{"formula": "ordered Cd0.75Hg0.25Te", "sg": "P-43m, #215", "case": "substitutional Se on the Te site (Se_Te), 1 in 16", "xc": "PBEsol", "a-axis length [angstrom]": 6.474, "⟨dNN⟩ (dopant site, 4-fold coordination) [angstrom]": 2.675, "lattice volume change on a per-atom basis [%]": -1.086}
{"formula": "ordered ScIn0.5Al0.5O3", "sg": "R3, #146", "case": "substitutional Mg on the Sc site (Mg_Sc) (site 1 of 2), 1 in 8", "xc": "PBEsol", "a-axis length [angstrom]": 5.236, "c-axis length [angstrom]": 13.81, "⟨dNN⟩ (dopant site, 6-fold coordination) [angstrom]": 2.117, "lattice volume change on a per-atom basis [%]": -0.462}
{"formula": "ordered Sn0.5Ge0.5", "sg": "P3m1, #156", "case": "under +1% of biaxial strain in the (0001) plane", "xc": "PBEsol", "a-axis length [angstrom]": 4.346, "c-axis length [angstrom]": 14.19}
{"formula": "ordered Zr0.25Ti0.75O2", "sg": "C222, #21", "case": "substitutional N on the O site (N_O) (site 2 of 3), 1 in 24", "xc": "PBE", "a-axis length [angstrom]": 5.454, "lattice parameter b [angstrom]": 10.01, "c-axis length [angstrom]": 5.468, "⟨dNN⟩ (dopant site, 3-fold coordination) [angstrom]": 2.077, "lattice volume change on a per-atom basis [%]": 0.409}